Simulation summary

Crystal, Space group, Case, Method, Result
calcium titanium oxide (Ca2TiO4), #70, "neutral titanium antisite on the calcium site (TiCa), supercell of 28 atoms", SCAN+rVV10, net μ_spin per cell 2 μB; maximum spin magnetic moment on a single atom 1.507 μB
CaTi2O4-type MgAl2O4, -, "vanadium incorporated on the aluminum sublattice, substitution level 1/12", HSE06, calculated max. energy gap near E_F 3.296 eV; calculated gap between the highest occupied and lowest unoccupied levels 3.296 eV; net μ_spin per cell 2 μB; maximum spin magnetic moment on a single atom 1.587 μB
1T-CrTe2, -, "sheet, 3-layer slab", rev-vdW-DF2, net magnetic moment μ 0.8 μB/atom
beta-Ga2Se3, -, "chromium incorporated on the gallium sublattice (CrGa) (site 2 of 2), substitution level 1/12", HSE06, a 6.758 Å; lattice parameter b 11.87 Å; lattice constant c 6.686 Å; mean distance between the dopant and its 4 nearest neighbours 2.440 Å; relative variation of the volume per atom 0.730 %